Simulation summary

DFT-r2SCAN predicts that an H atom (neighbours Ga at 1.69 Å (which has 4 O), Ga at 1.82 Å (4 O); nearest O at 2.65 and 2.68 Å) at an O vacancy holding one H (charge 0; as H on metal; the missing O was bonded to 3 Ga; nearest metals Ga at 1.9 Å, Ga at 1.9 Å, Ga at 2.0 Å, Ga at 3.1 Å and Ga at 3.6 Å) in indium gallium oxide (amorphous, 1 In per 5 Ga) (remark: a learned potential made the glass; this form is never the stable one in HSE06) has a net s spin on the atom (in its PAW sphere) of 0.021 electrons.
r2SCAN ΔSCF predicts that an O atom (neighbours Ga at 1.83 Å (which has 4 O), Ga at 1.85 Å (4 O), Zn at 1.99 Å (5 O); 2.86 Å from the defect) at an O vacancy holding one H (charge +1; as H on metal; the missing O was bonded to 1 In, 2 Ga and 1 Zn; nearest metals Zn at 1.9 Å, In at 2.0 Å, Ga at 2.4 Å, Ga at 2.9 Å and Ga at 3.2 Å) in amorphous mixed oxide of indium, gallium and zinc in the atomic proportions 1:2:1 (remark: not checked against measurements; a learned potential made the glass; includes a lasting rearrangement of the glass; without the cell's charged background, about 0.2 eV higher per unit of positive charge) has a core-level O 1s binding-energy shift (relative to its element's mean in the defect-free film) of 0.55 eV.
optB88-vdW//rev-vdW-DF2 predicts that NbBr on Si-terminated NbSi₂(10-12) (remark: the same calculation in rev-vdW-DF2 missed its lab check) has a formation energy (against Nb(s), HBr(g) and H2(g)) of -2.04 eV.
DFT-PBEsol gives the (104)[010] symmetric tilt GB in C11b-structured MoSi₂ (remark: not checked against measurements) a grain boundary energy of 1.778 J/m².
LAK gives BaZnSi (P63/mmc) (r2SCAN structure) a mean Fermi velocity of 4.91 ×10⁵ m/s.
DFT-PBEsol gives the band of the Ge-H stretch of GeH bonded to two Ge and Si (one mode per cell) at the reacting site after the step Si-H* + Hf(NMe2)4 → Si-Hf(NMe2)3* + HNMe2 on Si0.5Ge0.5(100)-(2×1), with one H on each dimer atom (1.2 nm² cell) (remark: not checked against measurements; one random arrangement of the alloy; the product may have lower forms; rough, from few k-points) an infrared intensity (per cell, summed over both in-plane directions) of 57 km/mol.
r2SCAN+rVV10 gives monoclinic (P21/c) Hf0.5Zr0.5O2 with Sr on 3.12% of the cation sites and compensating vacancies on 1.56% of the O sites (clamped to the polar phase's (001) plane at +2% biaxial strain, in its own lowest orientation, one quasi-random Zr16Hf15SrO63 cell) a mean Bader charge of Sr of 1.59 e, a mean Bader charge of Hf of 2.72 e, a mean Bader charge of Zr of 2.68 e and a mean Bader charge of O of -1.35 e.
scalar-relativistic r2SCAN predicts that an isolated pair of neutral He and N atoms (lowest electronic state found, positive if the N end is positive) has a dipole moment (0.05 Å apart) of -0.09 D, a dipole moment (0.07 Å apart) of -0.19 D, a dipole moment (0.1 Å apart) of -0.40 D, a dipole moment (0.125 Å apart) of -0.59 D, a dipole moment (0.15 Å apart) of -0.79 D and a dipole moment (0.2 Å apart) of -1.13 D.
ωB97M-V/SMD//B3LYP-D4 with no outer waters gives the aqueous [WCl₅(H₂O)] complex (octahedral, doublet) a HOMO energy of -9.367 eV, a LUMO energy (may be a diffuse state) of -2.635 eV, a continuum solvation energy of -62.8 kJ/mol and a dipole moment of 8.25 D.
rev-vdW-DF2//r2SCAN+rVV10 predicts that tricarbonyl(trimethylenemethane)ruthenium adsorbed on a full inhibitor layer of pivalic acid (bound by tBuCOOH + NH2* → C5H9O2* + NH3; 3.4 per nm²), less one molecule per cell, on amorphous Si₃N₄ surface with 4.3 NH₂ nm⁻² and 4.3 NH nm⁻² (1.16 nm² cell) (remark: not checked against measurements; one patch of a glass that a learned potential made; the slab has a lower form) has a molecular adsorption energy (negative if bound) of -0.63 eV.
optB88-vdW//r2SCAN+rVV10 predicts that the reaction CoCp2 → C10H9Co* + H* (by C-H scission; CoCp2 = bis(cyclopentadienyl)cobalt) at a full inhibitor layer of butanethiol (bound by BuSH → C4H9S* + ½ H2; 6.1 per nm²) on bare Cu(111) (1.48 nm² cell) (remark: not checked against measurements; a structure isn't fully relaxed; a surface atom is drawn up, over an unknown barrier; from a constrained structure, not a true saddle; includes a rearrangement of the surface; the inhibitors move aside, over an unknown barrier) has a transition-state energy (relative to the separated reactants) of 3.25 eV, an activation barrier (from the adsorbed state) of 3.75 eV and a shift of the transition-state energy by the inhibitor (inhibited less uninhibited surface, each at its best site) of 3.24 eV.
DFT-r2SCAN gives an O atom (bonded to 2 In and 1 Zn; 3.82 Å from the defect) at interstitial H (charge -1; as H on metal; nearest metals In at 1.9 Å, In at 1.9 Å, In at 2.9 Å, Zn at 3.3 Å and Ga at 3.4 Å) in amorphous mixed oxide of indium, gallium and zinc in the atomic proportions 2:1:1 (remark: such values missed their lab check; a learned potential made the glass; usually not the lowest form at this charge; the sign means little, as η is near 1) a quadrupole coupling C_Q of ¹⁷O of -5.13 MHz and a field-gradient asymmetry η of 0.90.
DFT-HSE06 gives Mg-site Cd in Mg1 O1 (in its lowest form at each charge) (remark: the supercell may bias an open shell's anisotropy; not checked against measurements) a lowest principal value of the elastic dipole (positive if it expands the crystal) (charge +1, Fermi level at the valence band top) of 7.5 eV, a middle principal value of the elastic dipole (positive if it expands the crystal) (charge +1, Fermi level at the valence band top) of 7.5 eV and a highest principal value of the elastic dipole (positive if it expands the crystal) (charge +1, Fermi level at the valence band top) of 11.4 eV.
harmonic transition-state theory on optB88-vdW//rev-vdW-DF2 gives the reaction Ti(N(CH3)2)CpN* + H* → TiCpN* + HN(CH3)2* on N/Ti-terminated TiN(100) (remark: the same calculation in rev-vdW-DF2 missed its lab check on barriers; the saddle is only one stage's, and another may be higher; a lower minimum than the products' lies just after the saddle; DFT didn't follow the whole path) a log10 of the backward rate constant in s⁻¹ (300 °C, per site at unit coverages) of 8.1.
B3LYP-D4/C-PCM predicts that the second transition state in the aqueous cleavage of the Sn-O bond of Sn(CH3)(OH)2-OSn(OH)2CH3 (a cluster model of a tin-oxo resist) by HF (3 further explicit waters, etchant at 1 mol/L, a path on which the metal first binds the new group; at this point: 2 H transfers) has a Sn-O distance (bond to the leaving group) of 2.041 Å and a magnitude of the imaginary frequency of 192 cm-1.
HSE06 on r2SCAN geometries gives an O atom (bonded to 1 In, 2 Ga and 1 Zn; 3.41 Å from the defect) at an O vacancy (charge +2; the missing O was bonded to 1 In, 1 Ga and 2 Zn; nearest metals Zn at 1.9 Å, Ga at 2.1 Å, Zn at 2.5 Å, In at 3.0 Å and Ga at 3.1 Å) in non-crystalline InGaZnO₄ (remark: such values missed their lab check; a learned potential made the glass) a quadrupole coupling C_Q of ¹⁷O of 2.10 MHz.
DD-RSH-CAM gives Ti in an interstitial position in alpha-AlF₃ a distance from the Ti atom to its nearest neighbour, F (charge +3) of 1.98 Å, a distance from the Ti atom to its nearest neighbour, F (charge +2) of 2.15 Å, a distance from the Ti atom to its nearest neighbour, F (charge +1) of 2.21 Å, a distance from the Ti atom to its nearest neighbour, F (charge 0) of 2.09 Å, a distance from the Ti atom to its nearest neighbour, F (charge -1) of 2.05 Å and a distance from the Ti atom to its nearest neighbour, F (charge -2) of 2.07 Å.
HSE06//r2SCAN+rVV10 gives the reaction OH(surface) + HCl(g) → Cl(surface) + H2O(g) on α-quartz SiO2(0001) with 9.7 geminal silanols per nm², after replacing 3.5 OH per nm² by Cl (1.44 nm² cell) (remark: not checked against measurements) a mean reaction energy (from zero up to this coverage) of 0.48 eV and a mean reaction energy (from 0.7 per nm² up to this coverage) of 0.48 eV.
PBEsol on r2SCAN geometries gives Co diffusion via vacancies in C1 Nb1 (No. 225) (on C's site, paired with a vacancy of C) (remark: the same calculation in r2SCAN missed its lab check; the ideal crystal is unstable in this method) an activation energy of diffusion at a fixed vacancy concentration of 2.36 eV.
DFT-r2SCAN predicts that V_N near the Si₃N₄/Si(111) interface (5.1 Å into the amorphous Si3N4 from interface 2, at a site bonded to 3 Si) (remark: one site in one model; not converged with the cell's size; the same calculation in HSE06 missed its lab check) has an effective correlation energy U (charge 0) of -1.22 eV.
r2SCAN ΔSCF on HSE06 geometries predicts that an N atom (bonded to 4 Ga at 1.91 to 2.08 Å; 2.3 Å from the defect's centre; 3.3 Å into the GaN from the interface at the N face (000-1) of GaN) at interstitial H (charge -1; 2.0 Å into the GaN from the interface at the N face (000-1) of GaN) in a stack of SiO₂/GaN (polar faces) (remark: atoms' shifts narrowly missed their lab check; one small model of the interface) has a core-level N 1s binding-energy shift (relative to the same atom without the defect) of -0.78 eV.
r2SCAN-D4//ωB97X-D3(BJ) predicts that the gas-phase electron-impact dissociative ionization Ge(OH)₄ + e⁻ → OH⁺ + Ge(OH)₃ + 2e⁻ (remark: not checked against measurements) has a thermochemical threshold energy at 0 K of 17.24 eV.
optB86b-vdW on r2SCAN geometries gives a neutral vacant Zr site in B2 Zr1 (No. 191) (rich limits set by the pure elements or spontaneous vacancies, ignoring other compounds) (remark: not checked against measurements; may not be converged with the cell's size) a formation energy (Zr-rich) of 5.39 eV and a formation energy (B-rich) of 2.24 eV.
ωB97X-D3(BJ) gives the abstraction reaction MoI₄ + H → MoI₃ + HI in the gas phase a reaction entropy at 298 K and 1 bar of 57.6 J/(mol K) and a zero-point contribution to the reaction enthalpy of 11.9 kJ/mol.
PBE0-D3(BJ) gives gaseous GeF4(NHMe2) a Ge-F distance (centre to ligand) of 1.729 Å, a Ge-N distance (centre to ligand) of 2.104 Å, an intrinsic atomic orbital charge on the central Ge of 1.90 e and a Bader charge on the central Ge of 2.69 e.
DFT-r2SCAN predicts that Si₃Ge in the P-4m2 structure with 4.17% C occupancy of the Si sublattice (1.5×10²¹ cm⁻³) (ordered alloy, periodic array of neutral dopants, site beside 4 Si, at the undoped r2SCAN lattice, site symmetry -42m, no spin-orbit coupling) (remark: not checked against measurements; another form is close in energy, and other methods may prefer it) has an energy of the conduction valley at 0.33 of the way from Γ to Z relative to the band edge (undoped host) of 0.189 eV and a change on doping in the energy of the conduction valley at 0.33 of the way from Γ to Z relative to the band edge of 0.062 eV.
PBE0-D3(BJ)/SMD//B3LYP-D4 with no outer waters predicts that the complexation reaction [MoF₃(OH)(H₂O)₂] + HF ⇌ [MoF₄(H₂O)₂] + H₂O in aqueous medium (remark: not checked against measurements, and ωB97M-V/SMD's mean absolute error on binding constants is 8.1 log units; a structure keeps a stray imaginary mode) has a log10 of the equilibrium constant at 25 °C of 3.7.
DFT-r2SCAN predicts that an O atom (neighbours Ga at 1.80 Å (which has 4 O), Zn at 1.92 Å (4 O), Zn at 1.97 Å (5 O); H at 2.25 Å; 2.24 Å from the defect) at an O vacancy holding two H (charge +1; as two H on metals; the missing O was bonded to 2 Ga and 2 Zn; nearest metals Ga at 2.2 Å, Zn at 2.4 Å, Ga at 2.4 Å, Zn at 2.6 Å and Ga at 3.6 Å) in gallium zinc oxide (amorphous, 2 Ga per 1 Zn) (remark: a learned potential made the glass; this form is never the stable one in HSE06) has a net s spin on the atom (in its PAW sphere) of 0.005 electrons and a net p spin on the atom (in its PAW sphere) of 0.097 electrons.
RPBE//rev-vdW-DF2 gives SiH3Cl adsorbed on Mo(111) (remark: the same calculation in rev-vdW-DF2 missed its lab check; some starts fell apart, so it may be short-lived) an adsorption energy (negative if bound) of -1.15 eV and a formation energy (against SiH4(g), HCl(g) and H2(g)) of -1.84 eV.
r2SCAN-D4//ωB97X-D3(BJ) gives the gas-phase dissociative ionization e⁻ + RuH2(CO)3 → RuH(CO)3⁺ + H + 2 e⁻ (remark: not checked against measurements) a thermochemical threshold energy at 0 K of 10.34 eV.
rev-vdW-DF2//r2SCAN+rVV10 predicts that the etch step (*Si)SiF3 + HF(g) + H2O(g) → *SiH + H2O(g) + SiF4(g) (HF breaking the last Si-Si back bond, with H2O as the proton's relay) on hydrogen-terminated silicon (111) with one Si-H bond per top-layer atom (1.15 nm² cell) (remark: not checked against measurements) has a co-adsorption energy of both molecules before reaction (negative if bound) of -0.76 eV, a reaction energy (from the separated reactants to the separated products) of -1.03 eV, a reaction energy (from the separated reactants to the adsorbed products, before desorption) of -1.32 eV and a desorption energy of both gaseous products of 0.29 eV.
r2SCAN + T-matrix and Boltzmann transport predicts that P-site Si in Ga1 P1 (charge -1, no free-carrier scattering, 1e20 defects/cm³) (remark: this method missed its lab check on dopants that give free carriers) has a mean phonon-defect scattering rate from the mass change alone (0.5 THz) of 1.6e-05 ns⁻¹, a mean phonon-defect scattering rate from the mass change alone (1 THz) of 0.00027 ns⁻¹, a mean phonon-defect scattering rate from the mass change alone (1.5 THz) of 0.0015 ns⁻¹, a mean phonon-defect scattering rate from the mass change alone (2 THz) of 0.0062 ns⁻¹ and a mean phonon-defect scattering rate from the mass change alone (3 THz) of 0.061 ns⁻¹.